First-principles data

Calculations on H_i close to the Ge(001)–HfO2 boundary (3.8 Å into the amorphous HfO2 from interface 1, the upper (001) face of Ge against HfO2, bonded to 1 O at charge +1, bonded to 3 Hf at charge -1) with HSE (remark: one site in one model; a metastable level; includes a wider rearrangement of the stack; its rebonding leaves an atom further out short of a bond; this method missed its lab check; includes rebonding) yield a vertical charge transition level above the Ge VBM (charge 0 → -1) of 0.38 eV, a structural relaxation energy after vertical charging, q = 0 to q = -1 of 0.29 eV and a mass-weighted distortion ΔQ (0/-1) of 4.1 amu^½ Å.